First-principles data

We ran RPBE//rev-vdW-DF2 on HCOOH* → HCO* + OH* on CH2CHCH2-precovered Rh(111) (3.0 CH2CHCH2/nm²) (1.01 nm² cell) (remark: the reactant is unbound in this method, so this means little) and found that its ETS − EIS, with the adsorbed reactant as initial state is 0.69 eV.
When the reaction CH2CCH* → CH2C* + CH* on Mo/Si-terminated tetragonal MoSi2(110) is calculated with RPBE//rev-vdW-DF2, the ETS − EIS, with the adsorbed reactant as initial state is 1.23 eV.
We ran optB88-vdW//rev-vdW-DF2 on the surface reaction COOH_ads → CO2_ads + H_ads on Ru(10-15) with 8.9 × 10¹⁴ cm⁻² of preadsorbed CO (1.35 nm² cell) (remark: the same calculation in rev-vdW-DF2 missed its lab check on clean surfaces' barriers; the layer rearranges into a higher form than its reference, and a lower one may exist; the search may have missed a lower arrangement of the layer) and found that its ETS − EIS, with the adsorbed reactant as initial state is 1.17 eV, its reverse barrier referenced to the products adsorbed separately is 1.22 eV and its ΔΔE_TS (covered − clean, each vs. gas phase) is 0.94 eV.
When cyclo[CH(SiI2)CHCHCHCH]* dissociation to cyclo[CH(SiI)CHCHCHCH]* + I* over the Sc/Si-terminated (010) surface of ScSi (indexed with c < a < b) is calculated with rev-vdW-DF2 (remark: this method missed its lab check; only an estimate, as no saddle converged), the ETS − EIS, with the adsorbed reactant as initial state is 0.15 eV.
When surface decomposition of CHNH2* to CNH2* + H* on the Al termination of Ni2Al3(10-11) is calculated with RPBE//rev-vdW-DF2, the ETS − EIS, with the adsorbed reactant as initial state is 1.61 eV.
We ran r2SCAN+rVV10//rev-vdW-DF2 on Ir(acac)(CO)2* → Ir(acac)(CO)* + CO* on Ir(111)/NH (5.6 NH per nm²) (1.61 nm² cell, acac: acetylacetonate) (remark: the same calculation in rev-vdW-DF2 missed its lab check on clean surfaces' barriers; the layer has a lower arrangement that the search missed; the search may have missed a lower arrangement of the layer) and found that its ETS − EIS, with the adsorbed reactant as initial state is 0.83 eV, its apparent activation barrier, referenced to the gas-phase reactant is -2.13 eV and its ΔΔE_TS (covered − clean, each vs. gas phase) is 1.08 eV.
We ran r2SCAN+rVV10//rev-vdW-DF2 on the elementary step H2* → 2H* on Mo(321) in the presence of 2.7 CH2CHCH2* per nm² (1.11 nm² cell) (remark: the same calculation in rev-vdW-DF2 missed its lab check on clean surfaces' barriers) and found that its ETS − EIS, with the adsorbed reactant as initial state is 0.05 eV, its reverse barrier referenced to the products adsorbed separately is 1.41 eV, its apparent activation barrier, referenced to the gas-phase reactant is -0.24 eV and its ΔΔE_TS (covered − clean, each vs. gas phase) is 0.32 eV.
When the reaction Ru(Me-amd)2(CO)2* → Ru(Me-amd)(CO)2* + Me-amd* on Al-terminated RuAl(100) precovered with 1.9 CH3CH(CH2)CH3 per nm² (1.61 nm² cell, Me-amd: N,N'-dimethylacetamidinate) is calculated with rev-vdW-DF2 (remark: this method missed its lab check on clean surfaces' barriers; the barrier may be far too high, as the path may not begin at the reactant's lowest pose; DFT didn't follow the whole path), the ETS − EIS, with the adsorbed reactant as initial state is 0.90 eV and the apparent activation barrier, referenced to the gas-phase reactant is -1.62 eV.
When the surface reaction SiH3Cl* → SiH2Cl* + H* on silicon-terminated tetragonal WSi2(112) precovered with 4.0 N(CH3)2/nm² (1.24 nm² cell) is calculated with rev-vdW-DF2 (remark: this method missed its lab check on clean surfaces' barriers), the ETS − EIS, with the adsorbed reactant as initial state is 0.72 eV, the reverse barrier referenced to the products adsorbed separately is 1.36 eV and the apparent activation barrier, referenced to the gas-phase reactant is 0.41 eV.
When the reaction ZrHCpCl2* → ZrCpCl2* + H* on Al-terminated D023-ZrAl3(110) is calculated with optB88-vdW//rev-vdW-DF2 (remark: the same calculation in rev-vdW-DF2 missed its lab check), the ETS − EIS, with the adsorbed reactant as initial state is 0.47 eV.
We ran RPBE//rev-vdW-DF2 on the reaction Ta((CH3)3CN)(N(CH3)2)2(NH2)* → Ta((CH3)3CN)(HN(CH3)2)(N(CH3)2)(NH)* on N-terminated ε-TaN(10-11) (remark: the barrier may be far too high, as the path may not begin at the reactant's lowest pose) and found that its ETS − EIS, with the adsorbed reactant as initial state is 1.49 eV.
We ran RPBE//rev-vdW-DF2 on the splitting of surface-bound CH3CH(CH3)NCCH3 into surface-bound CH3CH(CH3)NCCH2 and one hydrogen adatom on the nickel/silicon-terminated (010) face of NiSi (b the shortest axis, c the longest) and found that its ETS − EIS, with the adsorbed reactant as initial state is 1.11 eV.
We ran rev-vdW-DF2 on the reaction Co(tmeda)Cl2* → Co(CH3N(CH2)CH2CH2N(CH3)CH3)Cl2* + H* on Si-terminated CoSi2(111) precovered with 8.1 H per nm² (1.49 nm² cell, tmeda: tetramethylethylenediamine) (remark: this method missed its lab check on clean surfaces' barriers; an adsorbed state may be short-lived; it may split as it lands; the layer has a lower arrangement that the search missed; the barrier may be far too high, as the path may not begin at the reactant's lowest pose) and found that its ETS − EIS, with the adsorbed reactant as initial state is 2.40 eV.
We ran RPBE//rev-vdW-DF2 on Si2Cl6(ads) → SiCl2SiCl3(ads) + Cl(ads) on NbSi2(10-12) (Si termination, I precoverage 5.2 nm⁻²) (1.53 nm² cell) (remark: DFT didn't follow the whole path; the reactant is unbound in this method, so this means little) and found that its ETS − EIS, with the adsorbed reactant as initial state is 2.08 eV.
We ran rev-vdW-DF2 on the reaction HfCpNCl2* → HfCpNCl* + Cl* on Hf/N-terminated HfN(100) (remark: this method missed its lab check) and found that its ETS − EIS, with the adsorbed reactant as initial state is 0.08 eV.
We ran r2SCAN+rVV10//rev-vdW-DF2 on the reaction Ni(CH2CHCH2)2* → Ni(CH2CHCH2)(CH2CCH2)* + H* on Si-terminated NiSi2(111) precovered with 15.6 Si per nm² (1.15 nm² cell) (remark: the same calculation in rev-vdW-DF2 missed its lab check on clean surfaces' barriers; the barrier may be too low, as DFT didn't follow the whole path) and found that its ETS − EIS, with the adsorbed reactant as initial state is 1.96 eV, its apparent activation barrier, referenced to the gas-phase reactant is -0.09 eV and its ΔΔE_TS (covered − clean, each vs. gas phase) is 1.59 eV.
We ran rev-vdW-DF2 on Al(CH3CH(CH2)CH3)2(C5H5)_ads → Al(CH3CH(CH2)CH3)(C5H5)_ads + CH3CH(CH2)CH3_ads on the Al-terminated NiAl (100) surface (remark: this method missed its lab check; a bond is so stretched that an adsorbate may be little more than its pieces; an adsorbate's ring lies on the surface, and has nearly left its metal) and found that its ETS − EIS, with the adsorbed reactant as initial state is 0.73 eV.
We ran optB88-vdW//rev-vdW-DF2 on CH3CH(CH2)CH3(ads) → CH3C(CH2)CH3(ads) + H(ads) on Al3Ta(110) (Al termination, Al precoverage 17.2 nm⁻²) (1.4 nm² cell) (remark: the same calculation in rev-vdW-DF2 missed its lab check on clean surfaces' barriers; the surface itself rearranges) and found that its ETS − EIS, with the adsorbed reactant as initial state is 1.12 eV.
When the reaction Co(CO)3(NO)* → Co(CO)2(NO)* + CO* on Co/Si-terminated CoSi(100) precovered with 5.1 CH3 per nm² (1.17 nm² cell) is calculated with r2SCAN+rVV10//rev-vdW-DF2 (remark: the same calculation in rev-vdW-DF2 missed its lab check on clean surfaces' barriers; the surface itself rearranges; the layer rearranges into a higher form than its reference, and a lower one may exist; an adsorbed state may be short-lived; the barrier may be too high, as the path starts above the reactants' lowest state; the slab's lower magnetic state isn't used), the ETS − EIS, with the adsorbed reactant as initial state is 1.15 eV.
We ran optB88-vdW//rev-vdW-DF2 on the reaction Ti(CH3CH(CH3)O)3* → Ti(CH3CH(CH3)O)2* + CH3CH(CH3)O* on Si/Ti-terminated C54-TiSi2(131) (axes a < b < c) (remark: the same calculation in rev-vdW-DF2 missed its lab check; the barrier may be too low, as DFT didn't follow the whole path) and found that its ETS − EIS, with the adsorbed reactant as initial state is 1.35 eV.
We ran rev-vdW-DF2 on the reaction IrF6* → IrF5* + F* on Si-terminated IrSi(011) (axes b < a < c) precovered with 7.6 CH3 per nm² (1.57 nm² cell) (remark: this method missed its lab check on clean surfaces' barriers; the layer rearranges into a higher form than its reference, and a lower one may exist) and found that its ETS − EIS, with the adsorbed reactant as initial state is 0.19 eV.
When CH3NH2(ads) → CH3(ads) + NH2(ads) on mixed-terminated (Si/Ti) Ti5Si3(0001) is calculated with RPBE//rev-vdW-DF2 (remark: the program warned about an electronic state), the ETS − EIS, with the adsorbed reactant as initial state is 1.60 eV and the apparent activation barrier, referenced to the gas-phase reactant is 0.75 eV.